First-principles data

ZrAuIn (F-43m, no. 216) was studied in r2SCAN, where its rms atomic displacement of zirconium per Cartesian direction at 298 K equals 0.069 Å, its rms atomic displacement of gold per Cartesian direction at 298 K equals 0.072 Å and its rms atomic displacement of indium per Cartesian direction at 298 K equals 0.076 Å.
Within r²SCAN+U, GaAlCr2O6 (R3) is found to have an rms atomic displacement of gallium per Cartesian direction at 298 K of 0.057 Å, an rms atomic displacement of aluminum per Cartesian direction at 298 K of 0.057 Å, an rms atomic displacement of chromium per Cartesian direction at 298 K of 0.051 Å and an rms atomic displacement of oxygen per Cartesian direction at 298 K of 0.062 Å.
BaHfSi3O9 (P-6c2, no. 188) was studied in r2SCAN, where its rms atomic displacement of barium per Cartesian direction at 298 K equals 0.110 Å, its rms atomic displacement of hafnium per Cartesian direction at 298 K equals 0.067 Å, its rms atomic displacement of silicon per Cartesian direction at 298 K equals 0.067 Å and its rms atomic displacement of oxygen per Cartesian direction at 298 K equals 0.094 Å.
rhombohedral erbium oxyfluoride was studied in r2SCAN, where its rms atomic displacement of erbium per Cartesian direction at 298 K equals 0.061 Å, its rms atomic displacement of oxygen per Cartesian direction at 298 K equals 0.071 Å and its rms atomic displacement of fluorine per Cartesian direction at 298 K equals 0.086 Å.
Within r²SCAN+rVV10, Pd2Se3 (Cmcm) is found to have an rms atomic displacement of palladium per Cartesian direction at 298 K of 0.114 Å and an rms atomic displacement of selenium per Cartesian direction at 298 K of 0.119 Å.
BaSr2Y6O12 (P-6, no. 174) was studied in r2SCAN, where its rms atomic displacement of barium per Cartesian direction at 298 K equals 0.108 Å, its rms atomic displacement of strontium per Cartesian direction at 298 K equals 0.079 Å, its rms atomic displacement of yttrium per Cartesian direction at 298 K equals 0.067 Å and its rms atomic displacement of oxygen per Cartesian direction at 298 K equals 0.087 Å.
Within r2SCAN, Y2HfO5 (Pnma, no. 62) is found to have an rms atomic displacement of yttrium per Cartesian direction at 298 K of 0.066 Å, an rms atomic displacement of hafnium per Cartesian direction at 298 K of 0.058 Å and an rms atomic displacement of oxygen per Cartesian direction at 298 K of 0.081 Å.
Hf2ZrNi4Bi2Sb2 (I-42m, no. 121) was studied in r2SCAN, where its rms atomic displacement of hafnium per Cartesian direction at 298 K equals 0.064 Å, its rms atomic displacement of zirconium per Cartesian direction at 298 K equals 0.066 Å, its rms atomic displacement of nickel per Cartesian direction at 298 K equals 0.072 Å, its rms atomic displacement of bismuth per Cartesian direction at 298 K equals 0.074 Å and its rms atomic displacement of antimony per Cartesian direction at 298 K equals 0.068 Å.
Within r2SCAN, ZrCuGeAs (P4/nmm, no. 129) is found to have an rms atomic displacement of zirconium per Cartesian direction at 298 K of 0.064 Å, an rms atomic displacement of copper per Cartesian direction at 298 K of 0.093 Å, an rms atomic displacement of germanium per Cartesian direction at 298 K of 0.069 Å and an rms atomic displacement of arsenic per Cartesian direction at 298 K of 0.069 Å.
MnGaF5·2H2O (Imma) was studied in r²SCAN+U, where its rms atomic displacement of manganese per Cartesian direction at 298 K equals 0.100 Å, its rms atomic displacement of gallium per Cartesian direction at 298 K equals 0.082 Å, its rms atomic displacement of oxygen per Cartesian direction at 298 K equals 0.160 Å, its rms atomic displacement of hydrogen per Cartesian direction at 298 K equals 0.194 Å and its rms atomic displacement of fluorine per Cartesian direction at 298 K equals 0.124 Å.
lanthanum oxytelluride (P6_3/mmc, no. 194) was studied in r2SCAN, where its rms atomic displacement of lanthanum per Cartesian direction at 298 K equals 0.073 Å, its rms atomic displacement of oxygen per Cartesian direction at 298 K equals 0.091 Å and its rms atomic displacement of tellurium per Cartesian direction at 298 K equals 0.083 Å.
Within r2SCAN, Na5Tb4Si4O16F (I-4, no. 82) is found to have an rms atomic displacement of sodium per Cartesian direction at 298 K of 0.128 Å, an rms atomic displacement of terbium per Cartesian direction at 298 K of 0.066 Å, an rms atomic displacement of silicon per Cartesian direction at 298 K of 0.066 Å, an rms atomic displacement of oxygen per Cartesian direction at 298 K of 0.090 Å and an rms atomic displacement of fluorine per Cartesian direction at 298 K of 0.102 Å.
Sr9Cu2Zn4O14 (C2/m, no. 12) was studied in r2SCAN, where its rms atomic displacement of strontium per Cartesian direction at 298 K equals 0.084 Å, its rms atomic displacement of copper per Cartesian direction at 298 K equals 0.090 Å, its rms atomic displacement of zinc per Cartesian direction at 298 K equals 0.080 Å and its rms atomic displacement of oxygen per Cartesian direction at 298 K equals 0.092 Å.
CuRuF6 (P-1) was studied in r2SCAN, where its rms atomic displacement of copper per Cartesian direction at 298 K equals 0.095 Å, its rms atomic displacement of ruthenium per Cartesian direction at 298 K equals 0.085 Å and its rms atomic displacement of fluorine per Cartesian direction at 298 K equals 0.118 Å.
Rb2AgGaF6 (Fm-3m, no. 225) was studied in r2SCAN, where its rms atomic displacement of rubidium per Cartesian direction at 298 K equals 0.139 Å, its rms atomic displacement of silver per Cartesian direction at 298 K equals 0.109 Å, its rms atomic displacement of gallium per Cartesian direction at 298 K equals 0.096 Å and its rms atomic displacement of fluorine per Cartesian direction at 298 K equals 0.176 Å.
Sr3P2S8 (R-3c, no. 167) was studied in r²SCAN+rVV10, where its rms atomic displacement of strontium per Cartesian direction at 298 K equals 0.133 Å, its rms atomic displacement of phosphorus per Cartesian direction at 298 K equals 0.123 Å and its rms atomic displacement of sulfur per Cartesian direction at 298 K equals 0.136 Å.
AgCuGa2Se4 (I-4, no. 82) was studied in r2SCAN, where its rms atomic displacement of silver per Cartesian direction at 298 K equals 0.155 Å, its rms atomic displacement of copper per Cartesian direction at 298 K equals 0.141 Å, its rms atomic displacement of gallium per Cartesian direction at 298 K equals 0.105 Å and its rms atomic displacement of selenium per Cartesian direction at 298 K equals 0.106 Å.
Bi2Hg3S2Cl8 (C2/m) was studied in r²SCAN+rVV10, where its rms atomic displacement of bismuth per Cartesian direction at 298 K equals 0.124 Å, its rms atomic displacement of mercury per Cartesian direction at 298 K equals 0.153 Å, its rms atomic displacement of sulfur per Cartesian direction at 298 K equals 0.135 Å and its rms atomic displacement of chlorine per Cartesian direction at 298 K equals 0.156 Å.
Within r2SCAN, TiMnCoSn (F-43m, no. 216) is found to have an rms atomic displacement of titanium per Cartesian direction at 298 K of 0.101 Å, an rms atomic displacement of manganese per Cartesian direction at 298 K of 0.116 Å, an rms atomic displacement of cobalt per Cartesian direction at 298 K of 0.126 Å and an rms atomic displacement of tin per Cartesian direction at 298 K of 0.110 Å.
scheelite-type strontium chromate was studied in r2SCAN, where its rms atomic displacement of strontium per Cartesian direction at 298 K equals 0.098 Å, its rms atomic displacement of chromium per Cartesian direction at 298 K equals 0.086 Å and its rms atomic displacement of oxygen per Cartesian direction at 298 K equals 0.116 Å.
Ba3CoRu2O9 (P-3m1, no. 164) was studied in r²SCAN+U, where its rms atomic displacement of barium per Cartesian direction at 298 K equals 0.073 Å, its rms atomic displacement of cobalt per Cartesian direction at 298 K equals 0.069 Å, its rms atomic displacement of ruthenium per Cartesian direction at 298 K equals 0.053 Å and its rms atomic displacement of oxygen per Cartesian direction at 298 K equals 0.081 Å.
ScIn2CrO6 (R3, no. 146) was studied in r²SCAN+U, where its rms atomic displacement of scandium per Cartesian direction at 298 K equals 0.064 Å, its rms atomic displacement of indium per Cartesian direction at 298 K equals 0.063 Å, its rms atomic displacement of chromium per Cartesian direction at 298 K equals 0.056 Å and its rms atomic displacement of oxygen per Cartesian direction at 298 K equals 0.072 Å.
Rb2AgNbS4 (Fddd) was studied in r²SCAN+rVV10, where its rms atomic displacement of rubidium per Cartesian direction at 298 K equals 0.189 Å, its rms atomic displacement of silver per Cartesian direction at 298 K equals 0.182 Å, its rms atomic displacement of niobium per Cartesian direction at 298 K equals 0.118 Å and its rms atomic displacement of sulfur per Cartesian direction at 298 K equals 0.154 Å.
HgTe (F-43m) was studied in r²SCAN+rVV10, where its rms atomic displacement of mercury per Cartesian direction at 298 K equals 0.215 Å and its rms atomic displacement of tellurium per Cartesian direction at 298 K equals 0.159 Å.